Calculations on Fe4Ga [I4/m] with r²SCAN yield a net magnetization of 2.08 Bohr magnetons per atom.

Calculations on KTcBr6Cl [No. 1] with r²SCAN+rVV10 yield a net magnetization of 0.00 Bohr magnetons per atom.

With r²SCAN, we obtain for EuZnAsF [P4/nmm] a net magnetization of 0.00 Bohr magnetons per atom.

With r²SCAN, we obtain for Zr5NiZn4 [No. 123] a net magnetization of 0.00 Bohr magnetons per atom.